DFT results

TiN (titanium(III) nitride) (Fm-3m), type A step edge (close-packed, square-microfaceted) on the titanium-terminated (111) face, unreconstructed single-layer step, vicinal (113) surface, terrace width 4.3 Å, most stable edge termination in PBEsol at mid-range chemical potentials, lowest-coordinated atom 3-fold N, excess of 1.3 N atoms per period relative to bulk plus terraces
functional: GGA-PBEsol
remark: such dipoles came out smaller than the few measured ones
step dipole moment per repeat unit (positive when it reduces the work function): 0.069 D